The reaction [C2H5O]* + MoCl5 → Cl* + [C2H5O]MoCl4 at a full inhibitor layer of ethanol (bound by EtOH + OH* → C2H5O* + H2O; 4.5 per nm²) on hydroxylated m-ZrO₂(-111) surface (4.5 bridging OH/nm²) (1.33 nm² supercell, gas pressure 10 Pa) was studied in transition-state theory on rev-vdW-DF2//r²SCAN+rVV10 (remark: not checked against measurements; in the adsorbed product the ligand only bridges to the surface; with estimated vibrations), where its Ea,des of the gaseous product at 400 °C (Arrhenius) equals 1.09 eV and its lg(k_des/s⁻¹) for gaseous product desorption, T = 400 °C equals 11.1.
The reaction C3H9Si* + HNMe2 → C5H15NSi + H* (HNMe2 = dimethylamine) at a full inhibitor layer of (dimethylamino)trimethylsilane (bound by SiMe3(NMe2) + H* → SiC3H9* + C2H7N; 0.7 per nm²) on methylated amorphous SiO₂ with 2.8 × 10¹⁴ Si-CH₃/cm² and 1.4 × 10¹⁴ OH/cm² (SiOCH model) (1.45 nm² supercell, gas pressure 10 Pa) was studied in transition-state theory on r²SCAN+rVV10 (remark: this method missed its lab check on layers' densities and losses; one patch of a glass that a learned potential made; the slab may have a lower form), where its Ea,des of the gaseous product at 250 °C (Arrhenius) equals 0.68 eV, its log10 of the pre-exponential factor for product desorption in s⁻¹ at 250 °C equals 18.2 and its lg(k_des/s⁻¹) for gaseous product desorption, T = 250 °C equals 11.6.